With r²SCAN, we obtain for Na5Er4Si4O16F (I-4) (remark: signs depend on the cell's orientation) a piezoelectric coefficient d14 of -1.1 pC/N, a piezoelectric coefficient d15 of -0.2 pC/N, a piezoelectric coefficient d31 of -3.3 pC/N and a piezoelectric coefficient d36 of -2.6 pC/N.
Calculations on hexagonal Na2Ta2(P2O7)3 (P63/m) with r²SCAN yield an ε_inf of 2.68, an ionic dielectric constant of 4.48, a refractive index of 1.64, a birefringence of 0.035, a below-gap reflectance of 0.059 and a clamped-ion polarisability of 38.9 Å³ per formula unit.
With r²SCAN, we obtain for K5Na(S2O6)2Cl2 (P4/mnc) a nearest-neighbour S–O distance of 1.46 angstrom, a nearest-neighbour Na–O distance of 2.33 angstrom, a nearest-neighbour Na–Cl distance of 2.72 angstrom, a nearest-neighbour K–O distance of 2.84 angstrom and a nearest-neighbour K–Cl distance of 3.06 angstrom.
Calculations on ZrTi2Ni4As4 (Pm) with r2SCAN+SOC (remark: The undoped crystal's own electrons and holes change the coefficient by 10 μV/K or more up to 10²¹ per cm³ at 300 K, up to 10²¹ at 600 K and up to 10²¹ at 900 K, and the second set's often at heavier doping and lower temperature too. Those values, of which some even have their sign reversed, hang on the overlap, and on giving electrons and holes the same relaxation time. r2SCAN can close a real gap. HSE06 gives these bands no gap) yield an undoped electrical conductivity over relaxation time at 300 K of 18 ×10¹⁸ per Ω m s, an undoped electrical conductivity over relaxation time at 600 K of 22 ×10¹⁸ per Ω m s and an undoped electrical conductivity over relaxation time at 900 K of 26 ×10¹⁸ per Ω m s.
With r2SCAN+U, we obtain for rhombohedral TiVF6 (R-3) a highest lattice vibrational frequency of 632 cm-1, a highest zone-centre LO frequency of 632 cm-1, an average phonon wavenumber of 299 cm-1, a Debye temperature from the mean phonon frequency of 574 K, a largest gap in the phonon spectrum of 80 cm-1 and an energy of zero-point lattice vibrations of 55.6 meV atom⁻¹.
With r²SCAN, we obtain for hexagonal HoNi4B (P6/mmm) an electron-phonon coupling parameter λep of 0.23, a Σλ_ν/λ for the three lowest phonon branches (ν = 1–3) of 16 %, a superconducting transition temperature neglecting 4f magnetic moments of 0.00 K, a SC transition temperature including gap anisotropy in the absence of 4f moments of 0.00 K, a γ (with electron-phonon mass enhancement) of 6.3 mJ/(K² mol of formula units) and a N_↑(EF) + N_↓(EF) of 0.36 per eV per atom.
With r2SCAN+SOC, we obtain for MgSnAsP (I212121) a Seebeck coefficient S (undoped, DOS scattering, 900 K) of -759 μV/K.
Calculations on trigonal EuCuTeO6 (P-31c) with r²SCAN (remark: without LO-TO splitting) yield a top zone-centre optical mode of 702 cm-1.
Calculations on orthorhombic titanium diphosphide (Pnma) with r²SCAN yield a S11 at 0 K of 4.52 1/TPa, a S22 at 0 K of 4.22 1/TPa, a S33 at 0 K of 3.66 1/TPa, a S12 at 0 K of -0.79 1/TPa, a S13 at 0 K of -0.89 1/TPa and a S23 at 0 K of -0.73 1/TPa.
With r2SCAN+U, we obtain for tetragonal Mg14ZnFeO16 (P4/mmm) a cv at 298 K of 0.834 J/(g K).
Calculations on cubic CrGa4 (Im-3m) with r²SCAN yield a phonon free energy Fph(50 K) of 35 meV atom⁻¹, a phonon free energy Fph(100 K) of 31 meV atom⁻¹, a phonon free energy Fph(200 K) of 14 meV atom⁻¹, a phonon free energy Fph(298 K) of -14 meV atom⁻¹, a phonon free energy Fph(600 K) of -141 meV atom⁻¹ and a phonon free energy Fph(1000 K) of -369 meV atom⁻¹.
Calculations on n-type conduction in tetragonal TlSb4F13 (I-4) with r2SCAN+SOC yield a maximum power factor divided by relaxation time at 300 K of 6.3 ×10¹⁰ W/(m K² s), a maximum power factor divided by relaxation time at 600 K of 14 ×10¹⁰ W/(m K² s) and a maximum power factor divided by relaxation time at 900 K of 18 ×10¹⁰ W/(m K² s).